{"compound": "amorphous indium gallium zinc oxide with an atomic ratio of In:Ga:Zn = 2:1:2", "system": "In atom (with a share of the trapped electrons; neighbours O at 2.11, 2.12, 2.14 and 2.31 Å; nearest metal Ga at 2.75 Å; 1.92 Å from the defect) at an O vacancy (charge 0; the missing O was bonded to 3 In and 1 Ga; nearest metals Ga at 1.6 Å, In at 1.9 Å, In at 2.4 Å, In at 2.4 Å and Ga at 3.5 Å)", "method": "LAK on r2SCAN geometries", "remark": "such values missed their lab check, which had only other elements; a learned potential made the glass", "C_Q(¹¹⁵In) [MHz]": -159, "quadrupolar asymmetry": 0.71}
{"compound": "low-density non-crystalline InGaZnO₄ (mass density 5.53 g/cm³)", "system": "O atom (bonded to 1 In, 1 Ga and 1 Zn at 1.83 to 2.12 Å), defect-free, melt-quenched sample 8", "method": "r2SCAN", "remark": "such values missed their lab check; a learned potential made the glass", "NQCC C_Q for ¹⁷O [MHz]": 5.68, "quadrupolar asymmetry": 0.27}